Computed values

| Formula | Symmetry | Theory | Remark | Result |
|---|---|---|---|---|
| Al₂Si₂S₅O | Cm, No. 8 | HSE06 hybrid DFT | - | shear modulus (Hill average) 51.85 GPa; Young's modulus (Hill average) 129.1 GPa; energy of mixing from AlSiO3 and AlSiS3 in the P-31m structure 74.16 meV/atom; Poisson's ratio (Hill average) 0.244; longitudinal speed of sound in a polycrystal 7.510 km/s; transverse speed of sound in a polycrystal 4.368 km/s |
| RuBiSb | P2₁/c, No. 14 | MACE-MPA-0 (machine-learned potential) | - | shear modulus (Hill average) 53.34 GPa; Young's modulus (Hill average) 134.4 GPa; Poisson's ratio (Hill average) 0.260; longitudinal speed of sound in a polycrystal 4.002 km/s; transverse speed of sound in a polycrystal 2.279 km/s; elastic Debye temperature 264.2 K |
| MgCdHg₈S₈Se₂ | C2, No. 5 | MACE-MPA-0 (machine-learned potential) | - | shear modulus (Hill average) 14.16 GPa; Young's modulus (Hill average) 38.58 GPa; highest zone-centre vibration of the computed cell 301.0 cm⁻¹; energy of mixing from MgHg4S4Se and CdHg4S4Se in the Imm2 structure 0.492 meV/atom; Poisson's ratio (Hill average) 0.362; longitudinal speed of sound in a polycrystal 3.167 km/s |
| BaSrZrMnO₆ | F4̄3m, No. 216 | HSE06 hybrid DFT | not the ground state | shear modulus (Hill average) 112.5 GPa; Young's modulus (Hill average) 279.1 GPa; largest spin moment on one atom 2.735 μB; energy of mixing from Sr2ZrMnO6 and Ba2ZrMnO6 in the Fm-3m structure 5.712 meV/atom; Poisson's ratio (Hill average) 0.240; longitudinal speed of sound in a polycrystal 7.330 km/s |
| Nb₈Rh | I4/mmm, No. 139 | PET-MAD-S 1.6 (machine-learned potential) | - | shear modulus (Hill average) 38.05 GPa; Young's modulus (Hill average) 104.4 GPa; elastic constant C11 210.0 GPa; elastic constant C12 94.67 GPa; elastic constant C13 103.3 GPa; elastic constant C33 203.7 GPa |
| FeAg₆Cu₂ | Fmmm, No. 69 | EAM (force field) | - | shear modulus (Hill average) 38.41 GPa; Young's modulus (Hill average) 104.0 GPa; highest zone-centre vibration of the computed cell 199.5 cm⁻¹; Poisson's ratio (Hill average) 0.353; longitudinal speed of sound in a polycrystal 4.163 km/s; transverse speed of sound in a polycrystal 1.982 km/s |
| Cs₂PbCl₆ | P3̄m1, No. 164 | DFT (PBEsol) | - | shear modulus (Hill average) 5.02 GPa; Young's modulus (Hill average) 13.15 GPa; elastic constant C11 27.80 GPa; elastic constant C12 9.67 GPa; elastic constant C13 4.67 GPa |
| Ta₂Ti₃Pt₃ | Cmmm, No. 65 | MACE-MPA-0 (machine-learned potential) | - | shear modulus (Hill average) 35.61 GPa; Young's modulus (Hill average) 100.4 GPa; highest zone-centre vibration of the computed cell 195.1 cm⁻¹; energy of mixing from Ta5Pt3 and Ti5Pt3 in the Cmmm structure 20.07 meV/atom; Poisson's ratio (Hill average) 0.410; longitudinal speed of sound in a polycrystal 4.081 km/s |
| Nb₃Co₄Ge₄ | Immm, No. 71 | MACE-MPA-0 (machine-learned potential) | - | shear modulus (Hill average) 89.75 GPa; Young's modulus (Hill average) 236.3 GPa; highest zone-centre vibration of the computed cell 315.8 cm⁻¹; Poisson's ratio (Hill average) 0.316; longitudinal speed of sound in a polycrystal 6.232 km/s; transverse speed of sound in a polycrystal 3.230 km/s |
| Pt₄Ni₃PdAu₄Ga₄ | I4mm, No. 107 | PET-OMat-S (machine-learned potential) | - | shear modulus (Hill average) 40.17 GPa; Young's modulus (Hill average) 111.2 GPa; highest zone-centre vibration of the computed cell 251.2 cm⁻¹; energy of mixing from PtPdAuGa and PtNiAuGa in the P4mm structure 10.86 meV/atom; Poisson's ratio (Hill average) 0.385; longitudinal speed of sound in a polycrystal 3.802 km/s |
| Rb₂SrZn₂Se₃S | Cm, No. 8 | MACE-MPA-0 (machine-learned potential) | - | shear modulus (Hill average) 10.94 GPa; Young's modulus (Hill average) 27.80 GPa; highest zone-centre vibration of the computed cell 213.6 cm⁻¹; energy of mixing from Rb2SrZn2S4 and Rb2SrZn2Se4 in the C2/m structure 9.711 meV/atom; Poisson's ratio (Hill average) 0.271; longitudinal speed of sound in a polycrystal 2.930 km/s |
| Ba₃Hf₂MnO₉ | P3̄m1, No. 164 | PET-OMat-S (machine-learned potential) | - | shear modulus (Hill average) 102.2 GPa; Young's modulus (Hill average) 250.9 GPa; elastic constant C11 289.3 GPa; elastic constant C12 85.06 GPa; elastic constant C13 85.51 GPa; elastic constant C33 287.6 GPa |
| Al₅P₄Sb | Imm2, No. 44 | MACE-MPA-0 (machine-learned potential) | - | shear modulus (Hill average) 40.36 GPa; Young's modulus (Hill average) 104.7 GPa; highest zone-centre vibration of the computed cell 430.5 cm⁻¹; Poisson's ratio (Hill average) 0.297; Vickers hardness (empirical estimate) 6.095 GPa; longitudinal speed of sound in a polycrystal 7.008 km/s |
| Ba₄Pd₅Rh₃Cd₄ | Cm, No. 8 | PET-OMat-S (machine-learned potential) | - | shear modulus (Hill average) 14.57 GPa; Young's modulus (Hill average) 38.16 GPa; highest zone-centre vibration of the computed cell 196.9 cm⁻¹; energy of mixing from BaPd2Cd and BaRh2Cd in the Pmmn structure 23.68 meV/atom; Poisson's ratio (Hill average) 0.309; longitudinal speed of sound in a polycrystal 2.704 km/s |
| TiRh₈ | I4/mmm, No. 139 | PET-OMAD-S (machine-learned potential) | - | shear modulus (Hill average) 153.6 GPa; Young's modulus (Hill average) 384.9 GPa; elastic constant C11 488.2 GPa; elastic constant C12 105.4 GPa; elastic constant C13 186.3 GPa; elastic constant C33 402.0 GPa |
| ScMnRuSi₂ | I4̄m2, No. 119 | PET-OMat-S (machine-learned potential) | - | shear modulus (Hill average) 62.95 GPa; Young's modulus (Hill average) 165.2 GPa; Poisson's ratio (Hill average) 0.312; longitudinal speed of sound in a polycrystal 6.451 km/s; transverse speed of sound in a polycrystal 3.372 km/s; elastic Debye temperature 451.2 K |
| CuNbO₃ | P1̄, No. 2 | DFT (PBEsol) | - | shear modulus (Hill average) 29.31 GPa; Young's modulus (Hill average) 74.49 GPa; Poisson's ratio (Hill average) 0.271; longitudinal speed of sound in a polycrystal 4.104 km/s; transverse speed of sound in a polycrystal 2.301 km/s |
| Cs3KAu4 | Im-3m | PET-OMAD-S+D3(BJ) (machine-learned potential) | - | shear modulus (Hill average) 10.72 GPa; Young's modulus (Hill average) 27.42 GPa; highest zone-centre vibration of the computed cell 105.8 cm⁻¹; energy of mixing from CsAu and KAu in the Pm-3m structure 13.41 meV/atom; Poisson's ratio (Hill average) 0.279; longitudinal speed of sound in a polycrystal 2.069 km/s |
| Ti2MoWAg6Al6 | Fmmm | PET-OMAD-S (machine-learned potential) | - | shear modulus (Hill average) 35.56 GPa; Young's modulus (Hill average) 97.65 GPa; highest zone-centre vibration of the computed cell 331.3 cm⁻¹; energy of mixing from TiMoAg3Al3 and TiWAg3Al3 in the Pmmm structure -0.458 meV/atom; Poisson's ratio (Hill average) 0.373; longitudinal speed of sound in a polycrystal 4.773 km/s |
| TlSbTe₂ | C2/m, No. 12 | DFT (PBEsol) | doubtful: it relaxed to a cell whose proportions differ from the given one's by over 8% | shear modulus (Hill average) 21.99 GPa; Young's modulus (Hill average) 54.94 GPa; Poisson's ratio (Hill average) 0.249; longitudinal speed of sound in a polycrystal 2.973 km/s; transverse speed of sound in a polycrystal 1.719 km/s; elastic Debye temperature 178.2 K |
| YSeF | P6̄m2, No. 187 | DFT (PBEsol) | - | shear modulus (Hill average) 50.36 GPa; Young's modulus (Hill average) 129.4 GPa; elastic constant C11 188.4 GPa; elastic constant C12 99.65 GPa |
| KHI₂ | I4/mcm, No. 140 | HSE06 hybrid DFT | - | shear modulus (Hill average) 4.78 GPa; Young's modulus (Hill average) 12.22 GPa; elastic constant C11 18.26 GPa; elastic constant C12 10.72 GPa; elastic constant C13 4.21 GPa; elastic constant C33 12.05 GPa |
| gamma′-Pt₃Al | - | EAM (force field) | - | shear modulus (Hill average) 60.84 GPa; Young's modulus (Hill average) 168.6 GPa; elastic constant C11 304.4 GPa; elastic constant C12 215.6 GPa; elastic constant C44 75.15 GPa; Poisson's ratio (Hill average) 0.385 |
| V2RuIrRh8 | C2/m | MACE-MPA-0 (machine-learned potential) | - | shear modulus (Hill average) 144.3 GPa; Young's modulus (Hill average) 368.0 GPa; highest zone-centre vibration of the computed cell 228.3 cm⁻¹; energy of mixing from VIrRh4 and VRuRh4 in the Cmmm structure 1.344 meV/atom; Poisson's ratio (Hill average) 0.275; longitudinal speed of sound in a polycrystal 6.217 km/s |
| BaCa₃Pd | P6₃/mmc, No. 194 | DFT (PBEsol) | - | shear modulus (Hill average) 9.34 GPa; Young's modulus (Hill average) 23.58 GPa; elastic constant C11 27.90 GPa; elastic constant C12 11.70 GPa; elastic constant C13 9.35 GPa; elastic constant C33 32.28 GPa |
| CsKPdH6 | F-43m | WC | - | shear modulus (Hill average) 5.37 GPa; Young's modulus (Hill average) 14.34 GPa; highest zone-centre vibration of the computed cell 1951 cm⁻¹; Poisson's ratio (Hill average) 0.334; longitudinal speed of sound in a polycrystal 2.673 km/s; transverse speed of sound in a polycrystal 1.336 km/s |
| Ti₂Rh₂ZnCu | C2/m, No. 12 | PET-OMat-S (machine-learned potential) | - | shear modulus (Hill average) 50.02 GPa; Young's modulus (Hill average) 135.4 GPa; highest zone-centre vibration of the computed cell 263.5 cm⁻¹; Poisson's ratio (Hill average) 0.354; longitudinal speed of sound in a polycrystal 5.228 km/s; transverse speed of sound in a polycrystal 2.488 km/s |
| ScNi₂P₂ | I4/mmm, No. 139 | PET-OMat-S (machine-learned potential) | - | shear modulus (Hill average) 66.63 GPa; Young's modulus (Hill average) 175.2 GPa; elastic constant C11 252.6 GPa; elastic constant C12 71.59 GPa; elastic constant C13 128.4 GPa; elastic constant C33 270.6 GPa |
| Co₃Pt₄Ni | I4/mmm, No. 139 | EAM (force field) | - | shear modulus (Hill average) 63.49 GPa; Young's modulus (Hill average) 174.4 GPa; elastic constant C11 296.6 GPa; elastic constant C12 199.5 GPa; elastic constant C13 207.1 GPa; elastic constant C33 253.4 GPa |
| RbTlIn₂I₂Cl₂ | P2/m, No. 10 | DFT (PBEsol) | - | shear modulus (Hill average) 6.17 GPa; Young's modulus (Hill average) 16.56 GPa; highest zone-centre vibration of the computed cell 105.5 cm⁻¹; Poisson's ratio (Hill average) 0.342; longitudinal speed of sound in a polycrystal 2.365 km/s; transverse speed of sound in a polycrystal 1.160 km/s |
| Hf₆SnC | R3̄, No. 148 | PET-OMAD-S (machine-learned potential) | - | shear modulus (Hill average) 63.23 GPa; Young's modulus (Hill average) 160.6 GPa; elastic constant C11 197.6 GPa; elastic constant C12 72.53 GPa; elastic constant C13 73.04 GPa; elastic constant C33 214.2 GPa |
| Ni₆ZnCdO₁₄ | R3, No. 146 | PET-OMAD-S (machine-learned potential) | - | shear modulus (Hill average) 35.60 GPa; Young's modulus (Hill average) 95.52 GPa; highest zone-centre vibration of the computed cell 704.6 cm⁻¹; energy of mixing from Ni3ZnO7 and Ni3CdO7 in the R-3 structure 11.56 meV/atom; Poisson's ratio (Hill average) 0.342 |